Calculations on an Al2MgLa2O7(1 1 1) slab in No. 113 with r2SCAN yield a γ_surf of 1.31 J m⁻².

Calculations on an AlOsTcNb(3 1 1) slab in No. 216 with r2SCAN yield a γ_surf of 2.97 J m⁻².

Calculations on the (010) surface of GaAl3Te6 in Pm with r2SCAN+rVV10 yield a γ_surf of 0.50 J m⁻².

With r2SCAN, we obtain for a ThLi8O6(0001) slab in No. 148 a γ_surf of 0.69 J m⁻².

With r2SCAN+D4, we obtain for a 1T-IrTe2(0001) slab a γ_surf of 0.39 J m⁻².

With r2SCAN, we obtain for an AlGa2Ni2(11-20) slab in No. 164 (non-spin-polarized) a γ_surf of 1.59 J m⁻².

Calculations on a Li5SbTe(2 0 1) slab in No. 123 with r2SCAN+rVV10 yield a γ_surf of 0.54 J m⁻².

Calculations on an Al3Be2Zn2Li3S10(3 1 0) slab in No. 33 with r2SCAN yield a γ_surf of 0.53 J m⁻².

Calculations on the (100) surface of TiNbCuZnGa4 in P4/mmm with r2SCAN yield a γ_surf of 1.62 J m⁻².

Calculations on a BaB2C5(1 0 0) slab in No. 38 with r2SCAN+rVV10 yield a γ_surf of 0.83 J m⁻².

With r2SCAN, we obtain for a Co16Nb15TiGe12Si4(1 0 0) slab in No. 217 (non-spin-polarized) a γ_surf of 2.64 J m⁻².

With r2SCAN, we obtain for a Si2ON2(1 1 0) slab in No. 46 a γ_surf of 2.26 J m⁻².

With r2SCAN, we obtain for the (010) surface of ZnBeSe2 in Pna21 a γ_surf of 0.42 J m⁻².

With r2SCAN, we obtain for a VSrTeO6(10-10) slab in No. 149 (remark: may be polar) a γ_surf of 0.51 J m⁻².

With r2SCAN, we obtain for the (203) surface of Ti2GaAl in P4/mmm a γ_surf of 1.90 J m⁻².

Calculations on a Cd8CuAg15Ge8Se32(0 0 1) slab in No. 81 with r2SCAN (remark: may be polar) yield a γ_surf of 0.72 J m⁻².